Formula  Case  Theory  Remark  Electric quadrupole coupling constant C_Q of the O-17 nucleus [MHz]
InGaZnO$_{4}$ (amorphous)  O atom (bonded to 2 In and 2 Zn at 2.03 to 2.22 Å), melt-quench model no. 5, without defects  LAK on r2SCAN geometries  such values missed their lab check; a learned potential made the glass  2.04